Computed values

| Formula | Symmetry | Method | Formation energy from the elements [eV atom⁻¹] |
|---|---|---|---|
| Ti4GaC2S | P-6m2 | RPA@r2SCAN | -1.09 |
| LaPd₅Al₄ | P4/mmm, tetragonal | PET-OMat-S (machine-learned potential) | -0.81 |
| V6NiPd | Pm-3 | r²SCAN | -0.14 |
| NaRbLa₂O₄ | P-6m2, hexagonal | GGA-PBEsol | -2.68 |